DFT results

Q: What does r2SCAN+rVV10 give for a substrate-free ZrO₂ film 6 cation layers thick, cut parallel to the (001) plane of the monoclinic P21/c crystal (2×1 cell, bare, doped with 1 N for O and 1 F for O per 54 Å² cell, dopants in the second cation layer) (remark: not checked against measurements)?
A: The shortest interatomic distance between N and F is 3.40 angstrom and the mean change in the vectors of bonds distant from the dopant sites is 0.01 angstrom.